According to MS-PBEl, hexagonal Zr$_4$InC$_2$S (P-6m2, No. 187) (remark: doubtful: it includes the strain energy of another functional's geometry) has a formation energy of -1.11 eV per atom.
At the MS0 level, trigonal HfTiNbN$_3$ (P3m1, No. 156) (remark: doubtful: it includes the strain energy of another functional's geometry) shows a formation energy of -1.52 eV per atom.
At the BEEF-vdW level, Ti6V2CN3 (Cm) (remark: doubtful: it includes the strain energy of another functional's geometry) shows a formation energy of -0.96 eV per atom.
According to DFT-HSE06, orthorhombic CdZn$_4$S$_2$Se$_3$ (Imm2, No. 44) has a formation energy of -0.87 eV per atom.
At the DFT-HSE06 level, monoclinic Sr$_4$MgZnSb$_3$As (Cm, No. 8) shows a formation energy of -1.04 eV per atom.
At the r2SCAN+D3(BJ) level, Au2BrI (P42cm) shows a formation energy of -0.24 eV per atom.
At the DFT-PBEsol level, monoclinic FeCo$_6$Ga$_3$ (P2$_1$/m, No. 11) shows a formation energy of -0.17 eV per atom.
According to r2SCAN+SOC, tetragonal Sr$_2$Au$_2$Sb (P4/mbm, No. 127) has a formation energy of -0.84 eV per atom.
At the MS-PBEl level, monoclinic La$_2$AgSi$_2$ (C2/m, No. 12) (remark: doubtful: it includes the strain energy of another functional's geometry) shows a formation energy of -0.60 eV per atom.
At the DFT-r2SCAN level, V5Re6Si (Cmmm) shows a formation energy of -0.43 eV per atom.
According to DFT-PBEsol, tetragonal Zn$_4$S$_3$Te (I-42m, No. 121) has a formation energy of -0.69 eV per atom.
According to DFT-r2SCAN, triclinic FrGaSSe (P-1, No. 2) has a formation energy of -1.18 eV per atom.
At the DFT-PBEsol level, monoclinic Al$_2$Ga$_3$P$_2$As$_3$ (Cm, No. 8) shows a formation energy of -0.40 eV per atom.
At the BEEF-vdW level, tetragonal Nb$_2$Ir$_2$In (P4/mbm, No. 127) shows a formation energy of -0.37 eV per atom.
At the DFT-r2SCAN level, trigonal W$_2$MoSiC$_4$ (P3m1, No. 156) shows a formation energy of 0.33 eV per atom.
At the r2SCAN+D3(BJ) level, orthorhombic Cd$_3$Hg$_2$S$_4$Te (Imm2, No. 44) shows a formation energy of -0.55 eV per atom.
At the r2SCAN+D3(BJ) level, monoclinic indium gallium aluminum antimonide (InGaAl4Sb6) (Cm, no. 8) (remark: doubtful: it includes the strain energy of another functional's geometry) shows a formation energy of -0.22 eV per atom.
According to DFT-r2SCAN, CoPd2Ni5 (Immm) has a formation energy of 0.07 eV per atom.
At the DFT-PBEsol level, Tl2MnSnCl6 (R-3) (remark: not the ground state) shows a formation energy of -1.03 eV per atom.
According to SG4, rhombohedral Cd$_4$HgSe$_2$Te$_3$ (R3m, No. 160) (remark: doubtful: it includes the strain energy of another functional's geometry) has a formation energy of -0.34 eV per atom.
According to PET-MAD-S 1.6 (machine-learned potential), ZnGeN2 (R3m) has a formation energy of -0.19 eV per atom.
At the PET-OMat-S (machine-learned potential) level, Cr2Co2Ni3Pt (Fmmm) shows a formation energy of -0.01 eV per atom.
According to DFT-r2SCAN, orthorhombic Sr2Sc2CuAgTe6 (Amm2, no. 38) has a formation energy of -1.30 eV per atom.
At the PET-MAD-S 1.6 (machine-learned potential) level, tetragonal BaIn$_4$Bi$_2$ (P4$_2$/mnm, No. 136) shows a formation energy of -0.32 eV per atom.